crystal & symmetry & system & theory & density of states within about 0.4 eV of the Fermi level [states/eV per atom] \\
\hline
Sc3CoIn & P63/mmc & Fe substituting for Co, 1 in 6 & DFT (LDA) & 0.917 \\
Ir5Sn7 & I4mm & Co substituting for Ir (9-fold site), 1 in 15 & r²SCAN+rVV10 & 0.351 \\